First-principles data

1. hexagonal La2O3 (space group P-3m1), vacancy of O, on the O site with 4 La neighbours at a mean 2.39 Å, net spin 0 μB at charge +2 and 1 μB at charge +1, in a metastable form at charge +1: r2SCAN + one-dimensional multiphonon theory with HSE06 coupling (remark: from an extrapolated curve; other routes probably dominate; such values missed their lab check badly, and real capture can be far faster) electron-capture cross section of the +2 charge state at room temperature, direct multiphonon process 1.2e-16 cm²
2. W(110) surface, no adsorbates or surface termination groups, reaction SiMe3* → SiMe2* + Me* (further dissociation; following SiMe3(NMe2) → SiMe3* + NMe2*; the grafted Si is bonded to three W of the surface), 1.13 nm² cell: r2SCAN+rVV10 (remark: not checked against measurements) energy of reaction 0.03 eV, reaction energy to the product at the most stable site found -0.42 eV
3. wz-ZnO:Li,In with 8.33% Li and 8.33% In as percentages of all cation sites, stress-free, one quasi-random Zn40Li4In4O48 cell, uniform polarization reversal through the layered hexagonal structure: r2SCAN (remark: the same calculation in r2SCAN+rVV10 missed its lab check; real films switch at far lower fields) intrinsic switching field from the maximum slope of the energy path, forward 12.6 MV/cm, intrinsic coercive field from the maximum slope of the switching path, backward 11.6 MV/cm
4. ferroelectric Pca2_1 Hf₀.₅Zr₀.₅O₂(001) film sandwiched between W(110) electrodes under short-circuit conditions, 8 cation planes thick, ordered alloy, bcc W strained to fit the film, abrupt single-domain model, polarization counted from cubic fluorite, with 1/2 O added and 1/2 H added for each outermost cation at its top interface, polarized toward the top interface, at the interface that the polarization points toward: r2SCAN+rVV10 (remark: not checked against measurements) density of atomic contacts across the interface between film-side H and electrode-side W 7.6 per nm², min. contact length (film H to electrode W) 1.78 angstrom, average H(film)–W(electrode) bond length 1.97 angstrom, density of atomic contacts across the interface between film-side O and electrode-side W 16.4 per nm², min. contact length (film O to electrode W) 1.97 angstrom, average O(film)–W(electrode) bond length 2.15 angstrom
5. amorphous indium gallium zinc oxide with an atomic ratio of In:Ga:Zn = 4:2:3, O atom (bonded to 2 In and 2 Zn; 2.40 Å from the defect) at an O vacancy (charge +2; the missing O was bonded to 2 In, 1 Ga and 1 Zn; nearest metals Ga at 2.1 Å, In at 2.4 Å, In at 2.5 Å, Zn at 2.7 Å and In at 3.0 Å): r2SCAN (remark: not checked against measurements; a learned potential made the glass; without the cell's charged background, about 0.2 eV higher per unit of positive charge; with the core hole its sign may differ) initial-state ΔBE(O 1s) vs. the O mean in the defect-free film 0.45 eV, initial-state chemical shift of the O 1s XPS binding energy from the same atom's defect-free value 0.61 eV
6. Cu(111) (clean surface), ordered monolayer of the alkyne C6H10 (R-C≡CH → RCC* + ½ H2, R = butyl), 3.64 molecules per nm², 1 per cell: r2SCAN+rVV10 on rev-vdW-DF2 geometries (remark: not checked against measurements) grafting energy per molecule from the vapour onto the ungrafted surface (favourable when negative) -1.27 eV, work function of the bare surface 4.95 eV
7. bare alpha-Al₂O₃ (0001), surface O atom (bonded to 5 Al; 2.2 Å below the adsorbate-free surface's top heavy atom; one of 3 alike) beside reacted SiH3Cl (split into SiH3 (on O) and Cl (on Al)), coverage 0.73 per nm²: HSE06 ΔSCF on r2SCAN+rVV10 geometries (remark: its lab check passed, but had no case like this; other products may be lower) O 1s binding energy (referenced to the vacuum level of the adsorbate-free surface, calibrated to one measured line) 535.75 eV, O 1s CLS relative to the substrate component 0.52 eV
8. 4H-SiC (space group P6₃mc, #186), Si-on-C antisite, on the quasi-cubic site of C, net spin 1 μB at charge +1 and 0 μB at charge 0: r2SCAN + one-dimensional multiphonon theory with HSE06 coupling (remark: near or past the s-wave limit, so it only shows fast capture; such values missed their lab check badly, and real capture can be far faster) hole-capture cross section of the 0 charge state at room temperature, direct multiphonon process 1.5e-14 cm²
9. reaction Ti(cyclo[CCHCHCHCH])(N(CH3)2)3* → Ti(N(CH3)2)3* + cyclo[CCHCHCHCH]* on Al-terminated Al3Ti(110): RPBE//rev-vdW-DF2 (remark: this method puts whole depositions too far uphill) reaction energy for separately adsorbed reactants and products -0.52 eV
10. TaN (space group P6̄m2, #187), O at a vacancy trap on the Ta sublattice, O next to 2 Ta and 4 N: r2SCAN (remark: rough, from a coarse k-mesh) Ω_rel 2.6 Å^3
11. gas-phase reaction SiF(CH3)3 → Si(CH2)(CH3)2 + HF: r2SCAN+rVV10//PBE0-D3(BJ) (remark: not checked against measurements) molar reaction enthalpy at 298 K 374.1 kJ mol⁻¹
12. RuAl (space group Pm3̄m, #221), randomly distributed C interstitials, 6.1 per 100 lattice sites: PBEsol typical spacing from one carbon atom to the closest other carbon atom 3.83 angstrom, typical nearest-neighbor distance from C to Al 1.94 angstrom, typical nearest-neighbor distance from C to Ru 2.01 angstrom, typical spacing from one aluminum atom to the closest other aluminum atom 2.91 angstrom, typical nearest-neighbor distance from Al to Ru 2.55 angstrom, typical spacing from one ruthenium atom to the closest other ruthenium atom 2.90 angstrom
13. Ru(C6H6)(chd) adsorbed on Ru(10-15) precovered with 11.8 H per nm², 1.69 nm² cell, chd: 1,3-cyclohexadiene: rev-vdW-DF2 shortest ruthenium-ruthenium bond from adsorbate to surface 2.71 angstrom, shortest C–Ru bond length between adsorbate and surface 2.15 angstrom, d_max(Ru-C) within the adsorbate 2.27 angstrom, length of the longest C-C bond within the adsorbed species 1.54 angstrom
14. the gas-phase abstraction TaF5 + SiCl3 → TaF4 + SiCl3F: transition-state theory with Eckart tunneling on ωB97M-V//ωB97X-D3(BJ) (remark: not checked against measurements; a lower saddle may exist; strong spin-orbit coupling is left out) log10 of the fraction of collisions leading to reaction at 100 °C (high-pressure limit) -7.6, log10 of the fraction of collisions leading to reaction at 200 °C (high-pressure limit) -7.2, log10 of the fraction of collisions leading to reaction at 300 °C (high-pressure limit) -6.9, log10 of the fraction of collisions leading to reaction at 400 °C (high-pressure limit) -6.7
15. O vacancy in amorphous In–Ga–Zn–O with a cation ratio In:Ga:Zn of 2:1:3, mean over 4 sites with 2 In + 1 Zn around the O site: HSE06 (remark: a learned potential made the glass; not checked against measurements; the RPA puts such levels lower in energy; leaves out sites that trap nothing; some of its traps are shallow in r2SCAN, and may ionise in a larger cell) (0/2+) thermodynamic transition level below the conduction band edge -0.01 eV, energy separation E_C − E_T for the +2/0 transition, each charge state having made any downhill hop -0.19 eV, +2/0 charge transition level below the conduction-band edge, without any site change between charge states -0.01 eV
16. Rh(acac)(CO)2 adsorbed on Al/Rh-terminated RhAl(110), acac: acetylacetonate: RPBE//rev-vdW-DF2 (remark: the same calculation in rev-vdW-DF2 missed its lab check) chemisorption or physisorption energy (negative if bound) -0.36 eV, ΔE_form (ref. Rh(s), CH₄(g), H₂O(g), H₂(g)) 10.04 eV
17. the gas-phase dissociation TiFCl3⁺ → TiCl3 + F⁺: ωB97M-V//ωB97X-D3(BJ) (remark: not checked against measurements) dissociation energy (T = 0 K) 11.24 eV
18. the gas-phase ligand exchange Ru(C2H5)Cp(CO)2 + AlH3 → RuHCp(CO)2 + AlH2(C2H5): PW6B95-D3(BJ)//ωB97X-D3(BJ) (remark: not checked against measurements) Δ‡H at 298 K (singlet PES, referenced to separated reactants) 82.7 kJ mol⁻¹
19. monoclinic HfO₂ (space group P2₁/c, #14), S-for-O substitution, on the O site with 3 Hf neighbours at a mean 2.08 Å, net spin 0 μB at charge +8 and 1 μB at charge +7: DD-r2SCAN (remark: it has rearranged away from the named sites; the same atoms are lower as another defect; one charge is never the lowest (negative U); an unsure charge correction; one vibration describes it poorly; such values missed their lab check) Huang–Rhys factor S for relaxation in charge state +8 from the geometry of charge state +7 88, 1D effective phonon energy ħΩ, charge +8, +8/+7 CCD 35 meV, Huang–Rhys factor S for relaxation in charge state +7 from the geometry of charge state +8 83, 1D effective phonon energy ħΩ, charge +7, +8/+7 CCD 31 meV
20. OH-terminated α-cristobalite SiO₂(101), 4.9 single SiOH/nm², reaction O-H* + SiH2I2 → O-SiH2I* + HI (first ligand exchange), 1.63 nm² cell: transition-state theory on r2SCAN+rVV10 (remark: this method missed its lab check on barriers) decadic logarithm of the rate per available site in 1/s, from the gas phase over the barrier, at 1 Torr and 100 °C -3.5, decadic logarithm of the rate per available site in 1/s, from the gas phase over the barrier, at 1 Torr and 200 °C -2.8, decadic logarithm of the rate per available site in 1/s, from the gas phase over the barrier, at 1 Torr and 300 °C -2.4, decadic logarithm of the rate per available site in 1/s, from the gas phase over the barrier, at 1 Torr and 400 °C -2.0, log10 of the surface reaction rate constant in s⁻¹, starting from the adsorbed state, at 100 °C 2.8, log10 of the surface reaction rate constant in s⁻¹, starting from the adsorbed state, at 200 °C 4.7
21. intermediate in the aqueous cleavage of the Si-Si bond of SiH(SiH3)(OH)-SiH3 (a cluster model of silicon) by HF, 3 further explicit waters, etchant at 1 mol/L, associative path; at this point: adduct: ωB97M-V/SMD//B3LYP-D4 Wiberg bond index of the Si–Si bond to the leaving group 0.96, charge of the central Si in Knizia's intrinsic atomic orbital scheme 0.73 e, IAO atomic charge on the departing Si atom 0.35 e, bond order (Wiberg) of the new Si–F linkage 0.30
22. terminal O with a dangling bond, attached to one Si, near the interface of SiO₂ on Si(001) in model 3, 5.4 Å into the amorphous SiO2 from interface 1: HSE06 (remark: one site in one model; one charge is only metastable; this method missed its lab check) trap energy E_T − E_V for the 0/-1 transition, referenced to the Si valence band -0.10 eV, trap level depth E_c − E_t for the 0/-1 transition, relative to E_c of silicon 1.23 eV, defect level (0/-1) above E_V of a-SiO₂ 3.66 eV, energy from the 0/-1 transition level up to the amorphous SiO₂ CBM 3.81 eV
23. gaseous TaCl4(py), name: tetrachloro(pyridine)tantalum: ωB97M-V//ωB97X-D3(BJ) (remark: not checked against measurements) adiabatic electron affinity E_ea 1.65 eV
24. wz-AlN:Zn,Zr with 8.33% Zn and 8.33% Zr as percentages of all cation sites, (0001) film at -3% biaxial strain, one quasi-random Al40Zn4Zr4N48 cell: r2SCAN+rVV10 (remark: not checked against measurements) basal-plane static dielectric constant at fixed strain 8.55, ε_33^S (static) 10.85